DFT results

Formula, Space group, Case, Functional, Remark, Result
zinc-blende InP, F-43m, Cl on P's site, DD-RSH-CAM, a further charge may be stable, highest stable defect charge state 2 e; lowest thermodynamically stable charge state 0.00 e
tetragonal BaTiO3, P4mm, Al on Ba's site, DD-RSH-CAM, the perfect host is probably unstable at 0 K; a further charge may be stable; this method missed its lab check, highest stable defect charge state 1 e; lowest thermodynamically stable charge state 0.00 e
wurtzite cadmium(II) selenide, "P63mc, #186", interstitial Si, HSE06, a lower state may be missing; the guest may have taken a host atom's site; a further charge may be stable; this method missed its lab check, highest stable defect charge state 4 e
alpha-aluminium oxide, -, Ca at the Al position, r2SCAN with HSE06 band edges, a further charge may be stable; this method missed its lab check, highest stable defect charge state 0.00 e; lowest thermodynamically stable charge state -1 e
alpha-gallia, "R-3c, #167", interstitial Cu, HSE06, a further charge may be stable; a lower state may be missing; this method missed its lab check, highest stable defect charge state 3 e; lowest thermodynamically stable charge state 0.00 e
rhombohedral antimony tritelluride, -, interstitial C, DD-RSH-CAM, a lower state may be missing; this method missed its lab check, highest stable defect charge state 0.00 e; lowest thermodynamically stable charge state -2 e
zinc-blende InSb, F-43m, Cl on Sb's site, HSE06, this method missed its lab check, highest stable defect charge state 2 e; lowest thermodynamically stable charge state 0.00 e
molybdenite (molybdenum(IV) sulfide), "P63/mmc, #194", Mn at the Mo position, r2SCAN+rVV10 with HSE06 band edges, a lower state may be missing; this method missed its lab check, highest stable defect charge state 1 e
Ge4Se3S, "P-1, #2", "As at the Se position, an ordered alloy, on the 2i site with 3 Ge neighbours at a mean 2.57 Å", HSE06, not checked against measurements, highest stable defect charge state 0.00 e; lowest thermodynamically stable charge state -1 e
CuAu-ordered GaAlAs2, P-4m2, "interstitial O, an ordered alloy", DD-RSH-CAM, a further charge may be stable; a lower state may be missing; this method missed its lab check, highest stable defect charge state 0.00 e; lowest thermodynamically stable charge state -2 e
GeSi3, P-4m2, "Ni on Si's site, an ordered alloy, on the 1c site with 4 Si neighbours at a mean 2.36 Å", r2SCAN with HSE06 band edges, a further charge may be stable; this method missed its lab check, highest stable defect charge state 0.00 e; lowest thermodynamically stable charge state -1 e
rutile magnesium difluoride, -, N at the F position, HSE06, a further charge may be stable, highest stable defect charge state 3 e; lowest thermodynamically stable charge state -2 e
4H-carborundum, -, "Zn at the C position, on the 2b site with 4 Si neighbours at a mean 1.88 Å", DD-RSH-CAM, a further charge may be stable, highest stable defect charge state 4 e; lowest thermodynamically stable charge state -2 e
2H-tungsten(IV) sulfide, "P63/mmc, #194", Pd at the W position, HSE06, -, highest stable defect charge state 0.00 e
tetragonal zirconium oxide, -, P at the O position, HSE06, not checked against measurements, highest stable defect charge state 7 e; lowest thermodynamically stable charge state -1 e
zinc-blende aluminum monophosphide, -, Ge at the Al position, r2SCAN with HSE06 band edges, a further charge may be stable; this method missed its lab check, highest stable defect charge state 1 e; lowest thermodynamically stable charge state 0.00 e
2H-tungsten(IV) selenide, -, F at the Se position, HSE06, this method missed its lab check, highest stable defect charge state 1 e
B-tantalum(V) oxide, "C2/c, #15", Cd at the Ta position, DD-RSH-CAM, a further charge may be stable, highest stable defect charge state 3 e; lowest thermodynamically stable charge state -3 e
inverse spinel dizinc stannate, "P4122, #91", "La at the Zn position, on the 4c site with 4 O neighbours at a mean 1.99 Å", DD-RSH-CAM, a further charge may be stable; this method missed its lab check, highest stable defect charge state 1 e; lowest thermodynamically stable charge state 0.00 e
C-type yttrium(III) oxide, -, interstitial Mo, DD-RSH-CAM, a lower state may be missing; a further charge may be stable; this method missed its lab check, highest stable defect charge state 6 e; lowest thermodynamically stable charge state 0.00 e
zinc-blende aluminium arsenide, -, Cu at the Al position, r2SCAN with HSE06 band edges, a further charge may be stable; this method missed its lab check, highest stable defect charge state 0.00 e; lowest thermodynamically stable charge state -2 e
cubic scandium(III) oxide, -, interstitial P, DD-RSH-CAM, a lower state may be missing; this method missed its lab check, highest stable defect charge state 5 e
InAl7N8, "Cm, #8", "Hf at the In position, an ordered alloy", r2SCAN with HSE06 band edges, a further charge may be stable; this method missed its lab check, highest stable defect charge state 1 e; lowest thermodynamically stable charge state 0.00 e
beta-moly disilicide, "P6222, #180", interstitial Cl, HSE06, a lower state may be missing; a further charge may be stable; this method missed its lab check, highest stable defect charge state 1 e; lowest thermodynamically stable charge state -1 e
wurtzite zinc monoxide, "P63mc, #186", K at the Zn position, HSE06, a further charge may be stable; not checked against measurements, highest stable defect charge state 0.00 e; lowest thermodynamically stable charge state -1 e
GaAl7N8, Cm, "Si on Ga's site, an ordered alloy", DD-RSH-CAM, this method missed its lab check, highest stable defect charge state 1 e; lowest thermodynamically stable charge state 0.00 e
B-niobia, -, interstitial Cu, r2SCAN with HSE06 band edges, a lower state may be missing; the carriers may be the host's own; a charge may not be stable, highest stable defect charge state 5 e
sinoite (disilicon dinitride oxide), -, interstitial Co, r2SCAN with HSE06 band edges, a lower state may be missing, highest stable defect charge state 2 e
BN (boron nitride), "F-43m, #216", Si at the B position, DD-RSH-CAM, a further charge may be stable; this method missed its lab check, highest stable defect charge state 1 e; lowest thermodynamically stable charge state -1 e
ZnTe, F-43m, Sn on Zn's site, DD-RSH-CAM, a further charge may be stable, highest stable defect charge state 2 e
cristobalite-like germanium(IV) selenide, "I-42d, #122", Gd at the Ge position, DD-RSH-CAM, this method missed its lab check, highest stable defect charge state 1 e; lowest thermodynamically stable charge state -1 e
rhombohedral yttrium oxide fluoride, "R-3m, #166", Hf at the Y position, DD-RSH-CAM, this method missed its lab check, highest stable defect charge state 1 e